Calculated properties

Formula, Symmetry, System, Theory, Result
ordered Sn0.5Ge0.5Se0.5Te0.5, No. 166, "R-3m configuration, 38% heteroatomic pairs", PBEsol, DOS within ~0.4 eV of E_F 0.107 states/eV per atom; total energy with respect to the R-3m configuration with 25% unlike-atom pairs -0.065 meV atom⁻¹
CuGa2In2O8Zn, No. 6, +1% strain applied along the [010] axis, PBEsol, DOS within ~0.4 eV of E_F 0.161 states/eV per atom; electron spin polarization in an energy window around E_F -81.27 %; maximum spin magnetic moment on a single atom 0.610 μB; E(ε) − E(0) 0.281 meV atom⁻¹; uniaxial stress (tension positive) 1.068 GPa
S3SeSnV, No. 156, -, TM, DOS within ~0.4 eV of E_F 0.440 states/eV per atom; electron spin polarization in an energy window around E_F 18.13 %; maximum spin magnetic moment on a single atom 1.214 μB
NbPt, No. 62, -, HSE06, DOS within ~0.4 eV of E_F 0.495 states/eV per atom
IrRh2Pt12, I4/m, at 20 GPa, vdW-DF3-opt2, DOS within ~0.4 eV of E_F 1.434 states/eV per atom
Bi2InTe4, No. 160, "R3m configuration, 30% heteroatomic pairs", rev-vdW-DF2, DOS within ~0.4 eV of E_F 0.344 states/eV per atom; total energy with respect to the R-3m configuration with 40% unlike-atom pairs 13.46 meV atom⁻¹
Nb7Ni6, No. 166, -, EV93, DOS within ~0.4 eV of E_F 1.043 states/eV per atom
R-phase NiTi, No. 147, +2% (0001) biaxial strain, mBEEF, DOS within ~0.4 eV of E_F 1.141 states/eV per atom
BPt4U, No. 191, +0.5% (11-20) biaxial strain, PBEsol, DOS within ~0.4 eV of E_F 1.421 states/eV per atom; electron spin polarization in an energy window around E_F 74.79 %; maximum spin magnetic moment on a single atom 2.058 μB; E(ε) − E(0) 0.718 meV atom⁻¹; half-trace of the in-plane stress tensor (compression negative) 1.680 GPa
Fe13Sn3, No. 221, -, LDA, DOS within ~0.4 eV of E_F 1.014 states/eV per atom; electron spin polarization in an energy window around E_F -16.41 %; maximum spin magnetic moment on a single atom 2.539 μB
AgAlCu2Ni12, No. 2, +3% (010) biaxial strain, HSE12, DOS within ~0.4 eV of E_F 0.187 states/eV per atom; electron spin polarization in an energy window around E_F 10.74 %; maximum spin magnetic moment on a single atom 0.973 μB
Fe2Pd7Pt3, No. 12, sheared by +1.8% between the [010] and [100] axes, HSE06, DOS within ~0.4 eV of E_F 0.502 states/eV per atom; electron spin polarization in an energy window around E_F -48.51 %; maximum spin magnetic moment on a single atom 3.814 μB; E(ε) − E(0) 1.255 meV atom⁻¹; shear component of the stress tensor 1.480 GPa